First-principles data

compound	symmetry	system	measured	functional	result
PdPtSi2	P21/m, no. 11	-	-	DFT-PBE	formation energy -0.62 eV per atom
AlN	F-43m	(110) surface, 9.3 Å film	AlN (P63mc): ionisation energy 9.5 eV (air-exposed epitaxial film, unchanged after sputter and anneal, synchrotron ARUPS)	SCAN	ionization energy 5.91 eV